r²SCAN predicts that SnSi2 (space group I4/mmm) has a formation energy of 0.56 eV/atom.